In3Te4(10-11) surface (R-3m), top layer half a layer of In, then Te, Te, In and In by r²SCAN+rVV10 → γ_surf 0.45 J/m^2
chalcostibite CuSbS2(0 0 1) surface, top layer Sb, then S by r²SCAN+rVV10 → γ_surf 0.39 J/m^2
CaLaBi6 (P4/mmm), (112) surface, ending in CaLaBi6 over CaLaBi6 by r²SCAN+rVV10 → γ_surf 0.56 J/m^2
IrLa4O7(2 0 -1) surface (C2/m), top layer O, then La by DFT-r2SCAN → γ_surf 0.73 J/m^2
VBaOF4(1 0 0) surface (Fdd2), top layer OF (out of OF3), then 2 F (out of OF3) and Ba2V2F2 by r²SCAN+U → γ_surf 0.32 J/m^2
Ca4SiN4(1 0 0) surface (P21/c), top layer Ca, then N by DFT-r2SCAN → γ_surf 1.24 J/m^2
BaAg2S2 (P-3m1), (0001) surface, ending in Ag over S by DFT-r2SCAN → γ_surf 0.39 J/m^2
CuS2C2N2(1 0 0) surface (P-1), top layer S, then C by r²SCAN+rVV10 → γ_surf 0.17 J/m^2